B2Fe2Tm in I4/mmm, #139 was studied in r2SCAN, where its field gradient Vzz (Fe) equals -1.49 ×10²¹ V/m², its field gradient's asymmetry (Fe) equals 0.00, its field gradient Vzz (B) equals 0.19 ×10²¹ V/m², its field gradient's asymmetry (B) equals 0.00, its quadrupole coupling size (B) equals 0.186 MHz and its highest NQR line (B) equals 0.093 MHz.
Within r2SCAN+rVV10, Ag3BaTe3 in P6_3/m, #176 is found to have a field gradient Vzz (Te) of -20.2 ×10²¹ V/m² and a field gradient's asymmetry (Te) of 0.82.
Within r2SCAN+U, TmFe2O4 in C2/m is found to have a field gradient Vzz (Fe) of 6.70 ×10²¹ V/m² and a field gradient's asymmetry (Fe) of 0.20.
Within r2SCAN, PdY in Cmcm, #63 is found to have a field gradient Vzz (Y) of 0.88 ×10²¹ V/m² and a field gradient's asymmetry (Y) of 0.90.